an O vacancy in a stack of amorphous SiO2 between TaN(001) electrodes with 4.0 more O per nm² (5.8 Å from the electrode's outer plane at interface 2, in the amorphous SiO2, at a site bonded to 2 Si, 8.0×10¹³ per cm²) was studied in LAK (remark: one site in one model), where its charge state at the electrode's Fermi level equals 0.00 e. Pt at a substitutional site adjacent to In at a substitutional site in Si (in its lowest form at each charge) was studied in HSE06, where its relaxation volume (charge 0) equals 10.3 Å³, its slope of the formation energy with tensile biaxial strain in the (001) plane (charge 0, minimum over orientations) equals -120 meV/%, its slope of the formation energy with tensile biaxial strain in the (001) plane (charge 0, maximum over orientations) equals -59 meV/%, its slope of the formation energy with tensile strain under uniaxial stress along [110] (charge 0, minimum over orientations) equals -111 meV/% and its slope of the formation energy with tensile strain under uniaxial stress along [110] (charge 0, maximum over orientations) equals -1 meV/%. Within HSE06 on r2SCAN geometries, an O atom (bonded to 2 In and 2 Ga; to 2 In and 1 Ga without the defect; 3.39 Å from the defect) at an O vacancy (charge +2; the missing O was bonded to 1 In and 2 Ga; nearest metals In at 2.4 Å, Ga at 2.5 Å, Ga at 2.6 Å, Ga at 2.8 Å and Ga at 3.2 Å) in amorphous InGaO_x (In/Ga = 1/2) (remark: such values missed their lab check; a learned potential made the glass; includes a lasting rearrangement of the glass) is found to have a quadrupole coupling C_Q of ¹⁷O of -2.05 MHz. Within HSE06-D3(BJ)//r2SCAN+rVV10, the etch step (*O)3Si(OSi(CH3)3) + HF(g) → (*O)3SiF + Si(CH3)3(OH)(g) (HF replacing OSi(CH3)3) on TMS-functionalized amorphous SiO2 with 2.1 O-TMS groups/nm² and 2.1 OH groups/nm² (at the Si that starts bonded to O at 1.59, O at 1.61, O at 1.65 and O at 1.65 Å, whose 1.59 Å bond breaks, 1.45 nm² cell) (remark: one patch of a glass that a learned potential made; one site of one small amorphous model; the product has a lower form) is found to have a calculated gap of the thin slab with its surface states (after the step, with any gaseous product gone) of 6.50 eV, a highest occupied level of the slab (after the step, with any gaseous product gone, relative to vacuum) of -7.89 eV and a lowest unoccupied level of the slab (after the step, with any gaseous product gone, relative to vacuum) of -1.39 eV. A Ta atom (bonded to 4 N, and to Mo of the surface) of intact adsorbed Ta(NtBu)(NEt2)3 on clean (110) surface of molybdenum (coverage 0.65 per nm²) was studied in RPBE ΔSCF on r2SCAN+rVV10 geometries (remark: not checked against measurements; less sure for a transition metal in a compound), where its core-level Ta 4f7/2 binding-energy shift (relative to Ta bonded to 4 N in gaseous Ta(NtBu)(NEt2)3, after adding the adsorbate-free surface's work function) equals -0.79 eV. Within rev-vdW-DF2, the reaction chd* → cyclo[CH2CHCHCHCHCH]* + H* on Rh(111) precovered with 1.3 hfac per nm² (1.57 nm² cell, chd: 1,3-cyclohexadiene, hfac: hexafluoroacetylacetonate) (remark: this method missed its lab check on clean surfaces' barriers) is found to have an activation barrier from the adsorbed reactant of 0.25 eV. A N interstitial in α-Al2O3 in R-3c, no. 167 (charge +3) was studied in HSE06, where its distance from N to O (the 3 nearest O) equals 1.42 Å, its stretching force constant between N and O (the 3 nearest O) equals 14.9 eV/Å², its distance from N to Al (the nearest Al) equals 2.12 Å, its stretching force constant between N and Al (the nearest Al) equals 4.9 eV/Å², its distance from N to Al (the 2nd nearest Al) equals 2.27 Å and its stretching force constant between N and Al (the 2nd nearest Al) equals 6.3 eV/Å². Mg on Si's site next to N on C's site in 4H-SiC in P63mc (4H polytype, charge +1, spin 1, on the hexagonal site of C and the quasi-cubic site of Si, about Cs symmetry, nucleus: C with 4 Si at 1.88 to 1.90 Å, 2.9 Å from the atom with the most spin, mean of 2 alike) was studied in DD-PBE0 on HSE06 geometries, where its isotropic ¹³C hyperfine coupling a equals 4.30 MHz, its axial ¹³C hyperfine coupling b (A∥ = a + 2b) equals 3.12 MHz and its net spin on the atom (in its Voronoi cell) equals 0.058 electrons. Within DD-r2SCAN, Pt substituting for Ga in GaAs (in its lowest form at each charge) (remark: the spin is unsure) is found to have an isotropic principal value of the elastic dipole (positive if it expands the crystal) (charge 0) of 0.1 eV. gaseous Co(PF3)3 (name: tris(trifluorophosphine)cobalt) was studied in binary-encounter-Bethe (BEB) theory on G0W0 levels//ωB97X-D3(BJ) (remark: not checked against measurements), where its peak total electron-impact ionization cross section equals 21.9 Å² and its electron energy at the peak of the ionization cross section equals 112 eV. The etch step (*Ge)2(*GeBr)GeBr + HF(g) → (*Ge)2GeBrF + *GeHBr (HF breaking the Ge-Ge dimer bond) on Ge(100)-(2×1), with one Br on each dimer atom (1.28 nm² cell) was studied in HSE06-D3(BJ)//r2SCAN+rVV10 with a ωB97M-V cluster correction (remark: r2SCAN+rVV10 missed its lab check on barriers), where its activation barrier (from the adsorbed state) equals 1.91 eV, its transition-state energy (relative to the separated reactants) equals 1.70 eV, its reverse barrier equals 1.22 eV and its overall barrier (largest rise from any state to a later one) equals 1.91 eV. Within HISS, Zn on Al's site next to a vacancy of Al in wurtzite AlN in P63mc (net spin 3 μB at charge +1 and 2 μB at charge 0) (remark: the same atoms are lower as another defect; the spin is unsure; may be a broken-symmetry spin state; this method missed its lab check) is found to have a transition level above valence band (+1/0) of 0.94 eV and a transition level below conduction band (+1/0) of 5.68 eV. Within r2SCAN-D4/SMD//B3LYP-D4, the aqueous cleavage of the Al-O bond of [AlF2(H2O)3-OH2]⁺ by water (3 further explicit waters, in pure water, water exchange) (remark: this method missed its lab check; the change with temperature is unreliable; ωB97M-V's barriers on metals are below measured ones) is found to have a log10 of the Eyring rate per bond in s⁻¹ (80 °C, in pure water) of 7.0. Ti substituting for Hf adjacent to F substituting for O in polar orthorhombic HfO2 in Pca2_1, no. 29 (charge 0, spin 1/2, on the O site with 3 Hf at a mean 2.10 Å, about C1 symmetry, nucleus: Ti with 6 O at 2.04 to 2.39 Å and 1 F at 2.15 Å, part of the defect and with the most spin) was studied in HSE06 (remark: the electron may be partly the host's own), where its net spin on the atom (in its Voronoi cell) equals 0.911 electrons, its net s spin on the atom (in its PAW sphere) equals 0.005 electrons, its net p spin on the atom (in its PAW sphere) equals 0.006 electrons and its net d spin on the atom (in its PAW sphere) equals 0.882 electrons. Within PBEsol on HSE06 geometries, an yttrium–oxygen divacancy in cubic Y2O3 (charge 0, spin 1/2, on the Y site with 6 O at a mean 2.28 Å, about C1 symmetry, nucleus: Y with 6 O at 2.12 to 2.39 Å, 2.39 Å from the atom with the most spin) (remark: this charge is never the stable one; the isotropic part lacks core polarization) is found to have an isotropic ⁸⁹Y hyperfine coupling a of 4.59 MHz and an axial ⁸⁹Y hyperfine coupling b (A∥ = a + 2b) of 0.15 MHz. Within harmonic transition-state theory on r2SCAN+rVV10//rev-vdW-DF2, the reaction H2* → 2 H* on Al/Sc-terminated Al3Sc(111) precovered with 6.0 I per nm² (1.16 nm² cell) (remark: the same calculation in rev-vdW-DF2 missed its lab check on clean surfaces' barriers) is found to have a log10 of the forward rate constant in s⁻¹ (200 °C) of 6.8, a log10 of the forward rate constant in s⁻¹ (300 °C) of 7.3, a log10 of the forward rate constant in s⁻¹ (400 °C) of 7.6, a log10 of the backward rate constant in s⁻¹ (300 °C, per site at unit coverages) of 4.5 and a log10 of the reaction probability per collision from the gas (300 °C, if the layer doesn't block it) of -4.3. B2H6 adsorbed on the hydroxylated (010) surface of β-Ga2O3 bearing 5.8 terminal OH/nm² and 5.8 bridging OH/nm² (coverage 0.73 per nm², intact) was studied in r2SCAN+rVV10, where its shortest nonbonded distance from adsorbate H to surface Ga equals 2.52 Å and its largest change in B-H bond length on adsorption equals 0.013 Å. Within HSE06, a F interstitial adjacent to F substituting for O in monoclinic ZrO2 (charge +1, spin 1/2, on the O site with 3 Zr at a mean 2.09 Å, about C1 symmetry, nucleus: Zr with 7 O at 2.06 to 2.27 Å, 2.16 Å from the atom with the most spin) is found to have a quadrupole coupling eQVzz/h of ⁹¹Zr of 18.1 MHz, a field-gradient asymmetry η of 0.50, a net spin on the atom (in its Voronoi cell) of -0.015 electrons, a net s spin on the atom (in its PAW sphere) of -0.002 electrons, a net p spin on the atom (in its PAW sphere) of -0.001 electrons and a net d spin on the atom (in its PAW sphere) of -0.012 electrons. Within TASK, interstitial H near the interfaces of HfO2 over SiO2 on Si(001) (4.8 Å into the amorphous HfO2 from interface 2, the first interface of SiO2 with HfO2, bonded to 1 O at charge +1, bonded to 3 Hf at charge -1) (remark: one site in one model; shallow levels aren't counted) is found to have a stable charge across the gap of Si of -1 e. a twofold-coordinated O with a dangling bond (bonded to two Hf) near the a-HfO2/monolayer-MoS2 interface (1.2 Å into the amorphous HfO2 from interface 1, total charge 0, reaction: O-H → bare O + H on a nearby anion) was studied in HISS + transition-state theory with a kT/h prefactor (remark: one path at one site in one model; not checked against measurements), where its log10 of the zero-point-corrected forward rate per second (at 125 °C) equals 2.3 and its log10 of the zero-point-corrected forward rate per second (at 400 °C) equals 6.9. the product complex of the gas-phase ligand exchange Cu(P(CH3)3)(acac) + Al(CH3)3 → Cu(P(CH3)3)(CH3) + Al(acac)(CH3)2 (singlet; acac: acetylacetonate) was studied in PBE0-D3(BJ)//ωB97X-D3(BJ) (remark: not checked against measurements), where its enthalpy at 298 K relative to the separated reactants equals -144.8 kJ/mol. Within HSE06, an O vacancy with 2 N in place of 2 O beside it near the interface of amorphous HfO2 on amorphous SiO2 (1.2 Å into the amorphous HfO2 from interface 1) (remark: one site in one model; a metastable level; involves a charge at which two N have bonded as N2 or its anion; the defect moves or rebonds away from this site; a nearby site is lower; a lower state of another sort isn't counted; includes a wider rearrangement of the stack; an unsure charge correction; this method missed its lab check) is found to have a transition level above valence band of amorphous HfO2 (+5/+4) of 2.55 eV. Within optB88-vdW//rev-vdW-DF2, Co(acac)2 adsorbed on Si-terminated CoSi2(111) precovered with 2.7 acac per nm² (1.49 nm² cell, acac: acetylacetonate) (remark: the same calculation in rev-vdW-DF2 missed its lab check on clean surfaces; an adsorbed state may be short-lived; the search may have missed a lower arrangement of the layer) is found to have an adsorption energy (negative if bound) of -1.24 eV. The reaction Si-O + HCl → Si-Cl + H-O of one molecule with one Si-O bond in amorphous SiOₓ with x = 1.75 (modelled as Si40O70) (at one 1.64 Å bond picked for a low product, with the attacked Si bonded to 3 O and 1 Si, and the leaving O to 2 Si at an angle of 139° to the bond) was studied in r2SCAN+rVV10 (remark: the glass is a bond-switching model; rough, as the saddle's unstable mode wasn't resolved), where its zero-point correction to the transition-state energy (relative to the free gas and the empty glass) equals 0.07 eV. Nb on Hf's site in amorphous Hf41Si11N48 (mean over sites) was studied in PBEsol on r2SCAN geometries (remark: not checked against measurements; a learned potential made the glass; the electronic state varies in some hops; sites were chosen for an easy hop of the host's atom), where its barrier to hop into a neighbouring Hf vacancy equals 1.76 eV and its activation energy of the vacancy hop relative to Hf's own (barrier difference less binding) equals 0.22 eV. Within HSE06-D3(BJ)//r2SCAN+rVV10, the ligand transfer F* + SiCl3(CH3) → Cl* + SiFCl2(CH3), which hands Cl to a top Hf atom (originally bonded to 6 F) on (100) HfF4 surface (1.52 nm² cell) (remark: r2SCAN+rVV10 missed its lab check on barriers; a more strongly bound state lies off this path) is found to have an overall barrier (largest rise from any state to a later one, desorption included) of 0.85 eV. the reactant complex of the gas-phase reaction Hf(N(CH3)2)3Cp + Si(NH2)4 → Hf(N(CH3)2)2(NH2)Cp + Si(NH2)3(N(CH3)2) (singlet; second reactant: a molecular model of an amino group; surface modeled: silicon nitride) was studied in ωB97X-D3(BJ), where its entropy at 298 K and 1 bar relative to the separated reactants equals -175.0 J/(mol K) and its total Hirshfeld charge on the first reactant's atoms equals 0.00 e. the reaction Si2H6* + I* → SiH3SiH2* + HI* on Si-terminated tetragonal MoSi2(112) precovered with 5.6 I per nm² (1.24 nm² cell) was studied in r2SCAN+rVV10//rev-vdW-DF2 (remark: not checked against measurements; the surface itself rearranges; the layer rearranges into a higher form than its reference, and a lower one may exist; the search may have missed a lower arrangement of the layer), where its reaction energy (each species adsorbed separately) equals 0.40 eV. the reaction Ru(dmbd)(CO)3(g) + 12 H2O(g) → Ru(s) + 6 CO2(g) + 3 CO(g) + 17 H2(g) (dmbd: 2,3-dimethylbutadiene) was studied in CCSD(T) with measured sublimation enthalpies, where its reaction enthalpy at 298 K equals 7.37 eV. Within HSE06, P substituting for Se adjacent to O substituting for Se in 2H-WSe2 in P6_3/mmc, no. 194 (2H polytype, at the measured lattice, charge -1, C3v symmetry, local vibrational mode: the highest of 5) is found to have a harmonic wavenumber of 559 cm-1. Within r²SCAN, Al substituting for Mo at the coincidence interface of tetragonal MoSi2(110) with O-terminated α-quartz SiO2(0001) (one solute atom per 1.59 nm², matched at 9:7 surface cells, rotated by 19°, SiO2 strained by 4.4% and 4%) (remark: not checked against measurements; an idealized interface, with no sites tried inside the SiO2; the partner has distorted; the conductor would break within itself first; the fracture surfaces are metastable; the bare oxygen-rich face may have a lower form) is found to have a free-surface segregation energy from a substitutional site in bulk MoSi2 (negative if bound) (solute on the MoSi2 fracture surface) of -5.20 eV. Within rev-vdW-DF2 with HSE06 band edges, Ce substituting for Ti in tetragonal perovskite BaTiO3 (with the pure elements as reservoirs) (remark: the perfect host is probably unstable at 0 K; not checked against measurements) is found to have a formation energy with Fermi level in mid gap of 0.79 eV and a most stable charge with Fermi level in mid gap of 0.00 e.